Formula & Space group & Case & measured & Theory & Remark & Result \\
\hline
AlBN₂ & P3m1, #156 & neutral Va_N (next to 1 Al and 3 B), 36-atom cell & - & optB86b-vdW & - & computed widest band gap in the vicinity of the Fermi level 2.088 eV; computed gap between the highest occupied and lowest unoccupied levels 0.000 eV \\
wurtzite ZnS(101̄0) surface & P6₃mc, #186 & 16.7 Å film & bulk ZnS (2H, P63mc): band gap = 3.91 eV (2 K, gap at Gamma) & WC & - & computed VBM–CBM gap 2.04 eV \\
Hf2ZrAl & Pmm2 & Ta substituting for Hf (next to 4 Al, 6 Hf and 2 Zr), 1 in 16 & - & r2SCAN meta-GGA & - & unit-cell parameter a 3.138 Å; length of lattice vector b 4.971 Å; c-axis lattice parameter 5.311 Å; mean distance between the dopant and its 12 nearest neighbours 3.055 Å; change in cell volume per atom -0.797 % \\
HfSiO4 & Cmmm & (010) surface, 16.4 Å film & - & HSE06@PBE & - & ionization energy 8.31 eV \\
W₃MoGeSi₇ & Amm2, #38 & neutral Mo_W (next to 10 Si), 24-atom cell & - & DFT (PBE) & - & average outward displacement of the defect's nearest neighbors -0.002 Å; maximum host-atom displacement 0.004 Å \\
Ac₂O₂BrCl & P4mm, #99 & - & - & DFT (PBEsol) & - & computed widest band gap in the vicinity of the Fermi level 4.107 eV; computed gap between the highest occupied and lowest unoccupied levels 4.107 eV \\
Zr₅CN₄ & C2/m, #12 & - & - & DFT (PBEsol) & - & enthalpy of formation -1.79 eV per atom \\
SnSi₃O₈ & C2/m, #12 & - & - & DFT (PBE) & - & effective mass of electrons 0.35 mₑ \\
Sn₂GeSiO₈ & P2, #3 & Al_Ge, 1 in 4 & - & DFT (PBEsol) & - & computed widest band gap in the vicinity of the Fermi level 2.128 eV; computed gap between the highest occupied and lowest unoccupied levels 0.000 eV \\
rock-salt YAs(001) surface & Fm3̄m, #225 & 17.5 Å film & - & DFT (PBEsol) & doubtful: it includes the strain energy of another functional's geometry & surface energy σ 0.79 J/m2 \\
HfTa₃Si₄ & Pmm2, #25 & - & - & LDA (VWN) & - & computed VBM–CBM gap 0.00 eV \\
PdNiSi & P3m1 & (11-20) surface, 5.9 Å film & - & r2SCAN meta-GGA & - & E_vac − EF 4.70 eV \\